Relaxed structures from a DFT study of the reaction MoO2Br2* → MoO2Br* + Br* on Si-terminated Mo3Si(110) precovered with 11.8 O per nm²

They can include metastable forms and reference structures, such as a clean host or a free molecule. Learned potentials proposed many of the starting structures, and made any amorphous part.

A slab (Mo48O16Si24), relaxed in rev-vdW-DF2 with the first 32 atoms held:
88
Lattice="11.9807 0 0 -3.9936 11.2955 0 0 0 22.5" pbc="T T F"
Si 5.99 0 6
Si 9.984 1.412 6
Si 1.997 2.824 6
Si 5.99 4.236 6
Si -1.997 5.648 6
Si 1.997 7.06 6
Si 5.99 8.472 6
Si -1.997 9.884 6
Mo 0.499 0.706 6.865
Mo 3.494 0.706 6.865
Mo -0.499 3.53 6.865
Mo 8.486 3.53 6.865
Mo 4.493 6.354 6.865
Mo 7.488 6.354 6.865
Mo 0.499 9.178 6.865
Mo 3.494 9.178 6.865
Mo 7.987 0.706 7.729
Mo 5.99 2.118 7.729
Mo 3.994 3.53 7.729
Mo 1.997 4.942 7.729
Mo 0 6.354 7.729
Mo -1.997 7.766 7.729
Mo 7.987 9.178 7.729
Mo 5.99 10.589 7.729
Mo 1.498 2.118 8.594
Mo 10.483 2.118 8.594
Mo 6.489 4.942 8.594
Mo 9.485 4.942 8.594
Mo 2.496 7.766 8.594
Mo 5.491 7.766 8.594
Mo -1.498 10.589 8.594
Mo 1.498 10.589 8.594
Si 3.959 1.419 9.433
Si 7.951 2.81 9.423
Si 0.005 8.41 9.45
Si 0.028 0.027 9.503
Si 0.044 4.209 9.459
Si 4.01 5.665 9.476
Si 7.965 7.051 9.478
Si 3.973 9.872 9.478
Mo 5.479 3.503 10.246
Mo 6.488 0.746 10.348
Mo 9.455 0.663 10.332
Mo 2.551 3.568 10.343
Mo 1.477 6.323 10.302
Mo -1.473 6.355 10.321
Mo -2.528 9.104 10.345
Mo 6.523 9.242 10.416
Mo 9.96 3.497 11.009
Mo -0.093 10.53 10.98
Mo 7.981 4.896 11.184
Mo 5.982 6.374 11.223
Mo 3.997 7.808 11.221
Mo 1.891 9.234 11.296
Mo 1.997 0.658 11.39
Mo -0.007 2.152 11.361
Mo 4.599 1.973 11.997
Mo 7.486 2.138 12.047
Mo 4.294 10.639 12.044
Mo 0.415 4.969 12.073
Mo 3.595 4.953 12.11
Mo 8.545 7.571 12.062
Mo -0.61 7.656 12.144
Mo 7.498 10.675 12.19
Si 5.924 4.095 12.715
Si 2.115 6.981 12.727
Si 2.31 3.069 12.898
Si 6.101 8.701 13.021
O 11.181 1.221 13.145
O 8.631 5.702 13.096
O 6.665 7.172 13.124
O 4.467 8.738 13.132
O 2.497 10.322 13.098
O 2.881 1.569 13.193
O 0.701 3.211 13.192
Si 9.994 4.794 13.239
O 1.155 8.181 13.247
O -2.667 10.976 13.151
Si 1.065 11.147 13.221
Si 9.841 2.175 13.256
Si -1.348 9.976 13.258
O 8.532 1.156 13.526
O -0.761 5.885 13.544
O 2.018 5.578 13.573
O -1.952 8.462 13.568
O 6.882 9.815 13.914
O 9.895 3.49 14.296
O -0.102 10.484 14.252
